DFT results

We ran r²SCAN on the (010) surface of Ca2MnBiO6 (C2/m) (film 5.6 angstroms in thickness) (remark: not the ground state) and found that its electron affinity (EA) is 4.59 eV.

When the (001) surface of IrSb2 (P21/c) (9.1 Å film) is calculated with GGA-PBEsol, the E_surf is 1.15 J/m2.

We ran r²SCAN on Ca3SeC3 (P-6m2) and found that its directionally averaged hole effective mass (harmonic mean) is 0.675 m_e.

When a Cd_Ir center in IrAl3 (P6_3/mmc) (x_Cd = 12.5%) is calculated with r²SCAN, the lattice parameter a is 4.305 Å, the c is 7.777 Å, the average bond length at the dopant site (11 nearest neighbors) is 2.757 Å and the change in cell volume per atom is 2.062 %.

We ran mBEEF on a neutral C_i center in HfPt2Ag (P4/mmm) (pure-element reservoirs, 32-atom supercell) (remark: doubtful: it includes the strain energy of another functional's geometry) and found that its defect formation enthalpy ΔHf is 2.27 eV.

We ran PET-MAD-S 1.6 (machine-learned potential) on the (0001) surface of rhombohedral polonium (film 12.6 angstroms in thickness) and found that its E_surf is 0.42 J/m2.

We ran optPBE-vdW on the (10-10) surface of Rh2Pd7 (P-31m) (16.3 Å film) and found that its electronic DOS in a window of about ±0.2 eV centered on the Fermi energy is 2.098 states/eV per atom.

When BaYB12 (P4/mmm) is calculated with MN15-L, the electronic DOS in a window of about ±0.4 eV centered on the Fermi energy is 0.068 states/eV per atom.

We ran GGA-PBEsol on Mg2SnGe2O8 (C2/m) and found that its formation energy from the elements is -2.05 eV/atom.

We ran BEEF-vdW on a (311) film of NiSi2 (about 15 Å thick, with Ge for the outermost Si) and found that its work function is 4.85 eV.

We ran PET-OMAD-S (machine-learned potential) on a neutral Mo vacancy (site 3 of 3) in TaMo3S7Te (P3m1) (36-atom cell, from the pure elements) (remark: doubtful: it includes the strain energy of another functional's geometry) and found that its defect formation enthalpy ΔHf is 6.40 eV.

We ran TPSSh on a neutral Hf_Pt center in MgHfPt2Sb2 (Fdd2) (supercell of 24 atoms) and found that its computed E_LUMO − E_HOMO is 0.000 eV.